Calculated properties

DFT-LDA predicts that Zn3Al2Te6 in R3 has a hole effective mass m_h* harmonically averaged over directions of 0.607 m0. r²SCAN gives monoclinic CGa3NP2Si in Pm a hole effective mass m_h* harmonically averaged over directions of 0.383 m0, a shear modulus (VRH average) of 88.36 GPa, a VRH Young's modulus of 216.9 GPa, an E_mix (ref. Ga3SiCN3 and Ga3SiCP3, both Pm) of 88.32 meV per atom, a Voigt-Reuss-Hill Poisson ratio ν_VRH of 0.227 and a calculated Vickers hardness (empirical relation) of 13.34 GPa.